- amorphous Si-O-C network in which 9% of the atoms are C and none are H (model stoichiometry Si₄₂C₁₀O₆₄), reaction Si-C + HCl → Si-Cl + H-C of one molecule with one Si-C bond, at the bond with the lowest-energy activated complex found: r2SCAN on r2SCAN+rVV10 geometries (remark: barely checked against measurements; the glass is a bond-switching model; probably about 0.2 eV too low, to judge by coupled cluster on molecules) activation barrier (from the molecule's lowest state beside the bond) 1.47 eV
- amorphous indium gallium zinc oxide with an atomic ratio of In:Ga:Zn = 1:4:1, O atom (bonded to 2 In, 1 Ga and 1 Zn at 1.93 to 2.36 Å), no defects, quench #3: LAK on r2SCAN geometries (remark: such values missed their lab check; a learned potential made the glass) quadrupole coupling C_Q of ¹⁷O 3.89 MHz
- antipolar Pbca-HfO₂ with 6.25% of the host cations replaced by scandium and 1.56% of the oxygen sites left vacant to compensate, coherent with the (001) plane of the polar phase at -2% biaxial strain, in its own most stable orientation, one SQS supercell (Hf₃₀Sc₂O₆₃): DFT (PBEsol) (remark: not checked against measurements) energy relative to the polar Pca21 film -43.9 meV per formula unit
- reaction Rh(EtCp)(cod)* + H* → Rh(cod)* + EtCpH* on Rh(211), EtCpH: 1-ethylcyclopentadiene, cod: 1,5-cyclooctadiene: harmonic transition-state theory on RPBE//rev-vdW-DF2 (remark: the saddle is only one stage's, and another may be higher; a lower path, on which other bonds change too, may exist; the barrier may be far too high, as the path may not begin at the reactant's lowest pose; DFT didn't follow the whole path) log10 of the backward rate constant in s⁻¹ (300 °C, per site at unit coverages) -14.4
- monoclinic zirconium(IV) oxide, C substitutional on O paired with a Sr substitutional on Zr, charge -1, spin 1/2, on the O site with 3 Zr at a mean 2.09 Å, about C1 symmetry, nucleus: Zr with 7 O at 2.05 to 2.27 Å, 3.13 Å from the atom with the most spin: hybrid DFT (HSE06) net spin on the atom (in its Voronoi cell) 0.012 electrons, net s spin on the atom (in its PAW sphere) 0.003 electrons, net p spin on the atom (in its PAW sphere) 0.001 electrons, net d spin on the atom (in its PAW sphere) 0.008 electrons
- reaction Al(N(CH3)2)I* → Al(N(CH3)2)* + I* on Al/Cu-terminated θ-CuAl2(101): harmonic transition-state theory on rev-vdW-DF2 (remark: this method missed its lab check on barriers; the surface itself rearranges) log10 of the forward rate constant in s⁻¹ (200 °C) 9.1, log10 of the forward rate constant in s⁻¹ (300 °C) 9.7, log10 of the forward rate constant in s⁻¹ (400 °C) 10.1, log10 of the backward rate constant in s⁻¹ (300 °C, per site at unit coverages) 9.5
- aluminium nitride, Au substitutional on Al, uncharged, 2 unpaired e⁻: DFT (r2SCAN) (remark: rough, as its electronic state depends on the k-points) on-site force constant of Au (softest direction) 7.7 eV/Å², on-site force constant of Au (intermediate direction) 10.1 eV/Å², on-site force constant of Au (stiffest direction) 11.8 eV/Å²
- InGaZnO₄:Lu (R3m) at a doping concentration of 7.7×10²⁰ cm⁻³ (6.25% of Ga replaced), Ga and Zn on separate crystal planes, periodically arranged neutral dopants, cell fixed to the undoped r2SCAN one, spin-orbit interaction omitted: TASK on r2SCAN geometries (remark: not checked against measurements) dopant scattering potential for electrons (rms matrix element times cell volume, between states 0.60 Å⁻¹ apart and 1.09 eV from the band edge) 49 eV Å³
- HF-assisted oxidation of Si(OSiH₃)(SiH₃)₂-H at its Si-H bond by H₂O₂ in aqueous solution (Si native oxide cluster model), 3 more explicit waters, c(etchant) = 1 mol/L, etchant preassembled, oxidation in multiple steps: ωB97M-V/SMD//B3LYP-D4 (remark: this method missed its lab check) gas-phase electronic part of the Gibbs energy barrier at 25 °C 66.9 kJ/mol, continuum solvation part of the Gibbs energy barrier at 25 °C 4.5 kJ/mol, zero-point part of the Gibbs energy barrier at 25 °C -9.0 kJ/mol, thermal enthalpy part of the Gibbs energy barrier at 25 °C -0.4 kJ/mol, entropic (-TΔS) part of the Gibbs energy barrier at 25 °C 53.1 kJ/mol
- gas-phase EI fragmentation WClBr₄ + e⁻ → [WClBr₃]⁺ + Br + 2e⁻: CCSD(T)//ωB97X-D3(BJ) (remark: not checked against measurements; some of this molecule's thresholds have a large triples correction) thermochemical threshold energy at 0 K 9.90 eV
- dissociation of adsorbed Cu(cyclo[CCHCHCHCH]) into Cu* and cyclo[CCHCHCHCH]* on Cu(111): harmonic transition-state theory on optB88-vdW//rev-vdW-DF2 (remark: the same calculation in rev-vdW-DF2 missed its lab check on barriers; an adsorbate's ring lies on the surface, and has nearly left its metal) log10 of the forward rate constant in s⁻¹ (200 °C) 5.9, log10 of the forward rate constant in s⁻¹ (300 °C) 7.1, log10 of the forward rate constant in s⁻¹ (400 °C) 7.9
- cristobalite-like GeSe2 (I-42d), interstitial W: DD-RSH-CAM (remark: a lower state may be missing; this method missed its lab check on levels) emission width at 300 K (hole capture at charge +1) 0.26 eV